{"compound": "Zn₂V₂O₇ (001) surface", "space_group": "P-1", "system": "outermost layer O, subsurface O and Zn, from the bulk band edges", "method": "DFT-r2SCAN", "CBM depth below vacuum [eV]": 4.98}
{"compound": "MgCdSe2", "space_group": "P-4m2", "system": "(100) surface, ending in CdSe over MgSe, from the bulk band edges", "method": "DFT-HSE06", "CBM depth below vacuum [eV]": 4.21}